Computed values

r²SCAN+rVV10 run on Ti(0001) on Al-ended 211 MAX-type Ti2AlC(0001) (remark: this method failed its lab check) finished: Young's contact angle = 54 degrees
r²SCAN+rVV10 run on Bi(0001) on SiO2(0001) (quartz type) (remark: this method failed a lab check: a work of adhesion's change between two substrates) finished: Young's contact angle = 99 degrees
r²SCAN+rVV10 run on Sb(0001) on Al2O3(0001) (corundum structure) (remark: this method failed a lab check: a work of adhesion's change between two substrates) finished: Young's contact angle = 35 degrees
r²SCAN+rVV10 run on Cr(110) on B-ended CuAl2-type Mo2B(001) (remark: this method failed its lab check) finished: Young's contact angle = 60 degrees
r²SCAN+rVV10 run on CuAu(101) on TaN(10−11) (ε-TaN type) finished: Young's contact angle = 39 degrees
r²SCAN+rVV10 run on TiN(001) on Mo-ended A15-type Mo3Si(110) finished: Young's contact angle = 47 degrees
r²SCAN+rVV10 run on TiN(001) on Zr-ended orthorhombic perovskite-type SrZrO3(010) (remark: this method failed a lab check: a work of adhesion's change between two substrates) finished: Young's contact angle = 59 degrees
r²SCAN+rVV10 run on Au(001) on C-ended tungsten carbide-type MoC(0001) finished: Young's contact angle = 19 degrees
r²SCAN+rVV10 run on Zn(0001) on pseudobrookite-type Ta3N5(011) (remark: this method failed its lab check) finished: Young's contact angle = 67 degrees
r²SCAN+rVV10 run on Cr(110) on Al-ended 211 MAX-type Ta2AlC(0001) finished: Young's contact angle = 69 degrees
r²SCAN+rVV10 run on Ir(111) on B-ended aluminium diboride-type ZrB2(0001) (remark: this method failed its lab check) finished: Young's contact angle = 42 degrees
r²SCAN+rVV10 run on Zn(0001) on X2 oxyorthosilicate-type Y2SiO5(−111) (remark: this method failed a lab check: a work of adhesion's change between two substrates) finished: Young's contact angle = 82 degrees
r²SCAN+rVV10 run on Au(111) on B-ended aluminium diboride-type VB2(0001) (remark: the work of adhesion missed its lab check) finished: Young's contact angle = 32 degrees
r²SCAN+rVV10 run on Hf(0001) on Ga-ended Ti2GaC(0001) (211 MAX structure) (remark: this method failed its lab check) finished: Young's contact angle = 45 degrees
r²SCAN+rVV10 run on NiAl(110) on MoB2(01−12) (rhombohedral MoB2 structure) finished: Young's contact angle = 57 degrees
r²SCAN+rVV10 run on Cr(110) on Nb-ended NbB2(0001) (aluminium diboride structure) (remark: this method failed its lab check) finished: Young's contact angle = 53 degrees
r²SCAN+rVV10 run on Cr(110) on C-ended ζ-Fe2N-type W2C(110) finished: Young's contact angle = 70 degrees